{"formula": "polar orthorhombic (Pca21) Hf0.5Zr0.5O2 with Sn on 6.25% of the cation sites", "case": "(001) film at 0% biaxial strain, one quasi-random Hf15Zr15Sn2O64 cell", "xc": "DFT-LDA", "remark": "not checked against measurements", "mean static dielectric constant at fixed strain": 22.5, "ε_zz^S (static, z along the film normal)": 23.4, "mean high-frequency relative permittivity": 5.32, "static dielectric constant along the long a axis at fixed strain": 19.8, "ε_b at fixed strain (static)": 24.5, "static relative permittivity ε_r along the polar c-axis at constant strain": 23.4}
{"formula": "noncentrosymmetric orthorhombic Pca2₁ polymorph of ZrO2", "case": "(001) film at +1% biaxial strain", "xc": "DFT (PBEsol)", "remark": "not checked against measurements", "mean static dielectric constant at fixed strain": 27.6, "ε_zz^S (static, z along the film normal)": 28.3, "mean high-frequency relative permittivity": 5.52, "static dielectric constant along the long a axis at fixed strain": 23.4, "ε_b at fixed strain (static)": 31.0, "static relative permittivity ε_r along the polar c-axis at constant strain": 28.3}
{"formula": "monoclinic (P21/c) ZrO2 with Mg on 3.12% of the cation sites and compensating vacancies on 1.56% of the O sites", "case": "clamped to the polar phase's (001) plane at -2% biaxial strain, in its own lowest orientation, one quasi-random Zr31MgO63 cell", "xc": "r2SCAN+rVV10", "remark": "not checked against measurements", "mean static dielectric constant at fixed strain": 18.3, "ε_⊥ at constant strain (long axis ∥ film normal, twofold axis in the film plane)": 15.8, "mean high-frequency relative permittivity": 4.83, "lowest principal clamped static permittivity ε^S": 15.6, "intermediate principal static dielectric constant (strain-clamped)": 19.4, "largest principal static relative permittivity ε^S": 20.0}
{"formula": "Sc-substituted polar orthorhombic ZrO2 with Sc on 6.25% of cation sites and 1.56% of the O sites vacant to compensate it", "case": "(001) film at -3% biaxial strain, one quasi-random Zr30Sc2O63 cell", "xc": "DFT-LDA", "remark": "not checked against measurements", "mean static dielectric constant at fixed strain": 23.6, "ε_zz^S (static, z along the film normal)": 27.9, "mean high-frequency relative permittivity": 5.46, "static dielectric constant along the long a axis at fixed strain": 19.4, "ε_b at fixed strain (static)": 23.6, "static relative permittivity ε_r along the polar c-axis at constant strain": 27.9}